optB88-vdW gives Ga3Ge2 in R-3m a formation energy of 0.2 eV atom⁻¹.
PBE predicts that Al6N5P in Cm has a formation energy of -1.1 eV atom⁻¹.
PBEsol gives Hf2ScKO6 in Amm2 a formation energy of -3.2 eV atom⁻¹.
PBEsol predicts that ordered Ge2.5Si0.5N4 in I-4 has a formation energy of -0.3 eV atom⁻¹.
PBE predicts that Pb2ZrTiO6 in Pmm2 has a formation energy of -2.4 eV atom⁻¹.
revPBE predicts that TaSbO5 in Cmcm has a formation energy of -1.9 eV atom⁻¹.
PBEsol gives Sn2Fe3Mn3 in P-6m2 a formation energy of 0.1 eV atom⁻¹.
r2SCAN+rVV10 predicts that IrP4 in Immm (remark: doubtful: it includes the strain energy of another functional's geometry) has a formation energy of 0.1 eV atom⁻¹.
PBEsol predicts that MnCoC2O6 in R-3 has a formation energy of -1.3 eV atom⁻¹.
rSCAN predicts that SnGe2SiS5 in Cm (remark: doubtful: it includes the strain energy of another functional's geometry) has a formation energy of -0.3 eV atom⁻¹.
PBE predicts that Al8BC5 in R-3m (remark: doubtful: it includes the strain energy of another functional's geometry) has a formation energy of -0.1 eV atom⁻¹.
SevenNet-0 (machine-learned potential) gives KBiNb2O6 in I-42m a formation energy of -2.1 eV atom⁻¹.